First-principles data

| compound | system | method | remark | result |
|---|---|---|---|---|
| unsupported (101) nanosheet comprising 5 cationic layers of t-Hf0.5Zr0.5O2 (P42/nmc) | hkl for a 3.6 × 3.6 × 5.2 Å cell, Hf/Zr planes alternating, 4 × (O → NH) per face per 45 Å² | r²SCAN+rVV10 | not checked against measurements | surface energy γ (mean of both faces, relative to the crystal and free NH3 and H2O at 0 K) 3.08 J/m²; ΔE vs. bulk m-phase (P21/c) and free NH3 and H2O at 0 K 962.4 meV per cation; polymorph energy of the bulk from which the slab was cut, measured from the monoclinic (P21/c) bulk 94.9 meV per cation; energy of reaction of the bare film with NH3 to release H2O, per O replaced by NH (exothermic if negative) 1.108 eV |
| M-phase (P21/c) ZrO2 (-101) film with 8 layers of metal ions and vacuum on both sides | adsorbate-free (1 × 2) surface unit cell | r²SCAN+rVV10 | not checked against measurements | surface energy γ (mean of both faces) 1.65 J/m²; excess energy over the monoclinic bulk crystal (space group P21/c) 456.6 meV per cation; magnitude of the vacuum-level step across the film 0.00 eV |